Computed values

crystal	symmetry	case	method	remark	log10 of the diffusivity in m²/s (100 °C)	log10 of the diffusivity in m²/s (400 °C)	log10 of the diffusivity in m²/s (800 °C)	activation energy of diffusion (Arrhenius slope at 400 °C) [eV]	log10 of the diffusion prefactor D0 in m²/s (400 °C)
TiSi	Pnma	interstitial iodine (I_i) diffusion, at rest I takes a site of Si and pushes that atom out, in the slowest direction, along [010]	RPBE + harmonic transition-state theory on rescaled r²SCAN geometries and vibrations	not checked against measurements; the lowest interstitial has a host atom off its site, which may take a high barrier to reach; in the undisturbed crystal it would dissolve less, bind to vacancies much more strongly and perhaps move faster; the small cell strains the interstitial, raising its energy; the small cell strains the saddle, raising its energy; one saddle of the network is mostly a move of host atoms, with an assumed prefactor; most of the impurity would be trapped at vacancies, so a measured diffusivity would be lower	-38.4	-24.4	-18.0	2.31	-7.1
IrSi	Pnma	interstitial fluorine (F_i) diffusion, at rest F takes a site of Si and pushes that atom out, in the fastest direction, along [010]	PBEsol + harmonic transition-state theory on rescaled r²SCAN geometries and vibrations	not checked against measurements; the barrier along one axis is at rougher settings; one hop wasn't confirmed by a DFT saddle, so a barrier may be higher; most of the impurity would be trapped at vacancies, so a measured diffusivity would be lower	-12.7	-10.3	-9.1	0.40	-7.2